Calculated properties

The (100) facet of BeZn₄Se₃Te₂ (Imm2, No. 44) (d_slab = 4.0 Å) was studied in DFT-PBEsol, where its specific surface energy equals 0.31 J m⁻².
Bi at the Zn position in hexagonal zinc monosulfide (on 1 of 18 sublattice sites) was studied in DFT-PBEsol (remark: doubtful: the moment doesn't fit the electron count, so bands are partly filled on this k-mesh), where its total spin moment per cell equals 0.750 μ_B and its highest spin magnetic moment among all atomic sites equals 0.170 μ_B.
Within DFT-r2SCAN, TiSi (Cmcm) is found to have a V/N of 14.8 A^3/atom.
Within MVS, Ti at the Ta position (site 1 of 4) in Ta₅Nb₂MoC₈ (C2/m, No. 12) (on 1 of 10 sublattice sites) is found to have an average DOS within approximately ±0.4 eV of the Fermi level of 0.311 states/eV per atom.